the Cu1 La3(100) surface in Imm2 (9.0 Å film) was studied in HSE06, where its theoretical energy gap equals 0.0 eV. A free-standing 2D crystal of Se1 Sn1 Te1 Zn1 in P6_3mc (2 layers) was studied in HSE06 (remark: doubtful), where its ionization potential equals 6.4 eV. A neutral Zn vacancy defect (Vac_Zn) (site 2 of 2) in Cu1 Rh4 Zn3 in I4/mmm (32-atom cell) was studied in r²SCAN, where its average outward displacement of the defect's nearest neighbors equals -0.120 angstrom and its largest displacement of a host atom equals 0.172 angstrom. Within PBEsol, Al2 In3 N2 P3 in Imm2 is found to have a volume per atom of 19 A^3/atom. C substituting for N (site 4 of 6) in Sc2In3AlN6 in Pmm2 (1 in 12) was studied in SevenNet-0 (machine-learned potential), where its substitution energy equals 2.3 eV. the Rh3 W1(10-10) surface in P6_3/mmc (14.1 Å film) was studied in PBEsol, where its specific surface energy equals 2.8 J/m^2. Within LDA, a (110) film of NbPt2 (about 10 Å thick, with Hf for the outermost Nb) is found to have a WF of 4.5 eV. N substituting for C (site 1 of 2) in Zr5C4O in C2/m (1 in 12) was studied in r²SCAN, where its a-axis length equals 5.747 angstrom, its unit cell dimension b equals 3.318 angstrom, its length of lattice vector c equals 13.64 angstrom, its mean distance between the dopant and its 6 nearest neighbours equals 2.350 angstrom and its volume change per atom equals -0.551 %. A sheet of SbP in P-1 (2 layers) was studied in r2SCAN+D3(BJ), where its near-Fermi-level density of states (DOS, window half-width ≈ 0.2 eV) equals 0.130 states/eV per atom. Co1 Fe5 Mn1 Ni5 in P4mm was studied in r²SCAN (remark: doubtful: it relaxed to a cell whose proportions differ from the given one's by over 8%), where its compression modulus equals 175 GPa. Within HSE06+D3(BJ), a neutral Se vacancy defect (Vac_Se) (site 1 of 5) in Hf1 Pt4 Se10 in P-3m1 (45-atom cell) is found to have a near-Fermi-level density of states (DOS, window half-width ≈ 0.4 eV) of 0.130 states/eV per atom. The (010) surface of CaLaCuTe3 in P21/m (6.4 Å film) was studied in r²SCAN, where its theoretical minimum vertical band gap equals 0.654 eV.